Computed values

rhombohedral CaScTaNbO₃N₃ [R3]; HSE; formation enthalpy: -2.19 eV/atom
monoclinic Ag₂HgGeSe₃S [Cm]; HSE; calculated electronic band gap: 0.83 eV
MgSiN2 [Pna21], (001) surface; r²SCAN; surface energy γ: 2.15 J/m2
monoclinic NbTeI₃ [P2/c]; r2SCAN+rVV10; bulk modulus B: 17 GPa
rhombohedral Sc₃B₄S [R3̄m], spin-orbit: if heavy; r²SCAN; 300 K resistivity of 8-nm-wide square nanowires from r2SCAN, corrected for spin-orbit interaction where applicable: 33.2 micro-ohm cm
LiYCd2Te4 [P-3m1]; r2SCAN+rVV10; calculated electronic band gap: 1.35 eV
cubic TiFeCoAl [F4̄3m], temperature: 300, carriers: electrons, doping: 19; AMSET, without screening, in r2SCAN with spin-orbit coupling; AMSET-calculated electron mobility μe at 300 K: 184 cm2/V·s; AMSET-predicted Seebeck coefficient α at 300 K for 10¹⁹ cm⁻³ electron doping: -469 uV/K; maximum n-type power factor at 300 K (AMSET): 144.2 μW/(cm K²)
rhombohedral Mg₃Bi₄ [R3̄m]; optB86b-vdW; volume: 33.7 A^3/atom
Cu3TaTe2Se2 [Cmm2], temperature: 900, bands: hse06, carriers: electrons, doping: 19; phonons at Γ and the response to a field (r2SCAN); static relative permittivity supplied to AMSET: 7.8; effective polar phonon energy: 24 meV
orthorhombic ZnAlON [Pmc2₁]; r2SCANh, of the electrons alone, at long wavelengths; Δn: 0.068; refractive index: 1.999
Cd2GeTe4 [I-4]; DD-RSH-CAM with spin-orbit coupling; calculated energy by which the lowest direct gap exceeds the band gap with the DD-RSH-CAM functional: 0.00 eV
monoclinic LiCaN [P2₁/c]; HSE; calculated smallest direct gap: 2.61 eV
Hf2N [P42/mnm], (110) surface; r²SCAN; surface energy γ: 2.39 J/m2
FeCo2Ni3Pt3 [Pmmm]; r²SCAN; bulk modulus B: 223 GPa
hexagonal UNpTi [P6̄m2]; r²SCAN; crystal density: 16.07 g cm⁻³; cohesive energy per atom: 4.85 eV/atom; electronic DOS g(EF): 1.014 per eV per atom
orthorhombic ScZnGaGe [Pmmm]; r²SCAN; formation enthalpy: -0.44 eV/atom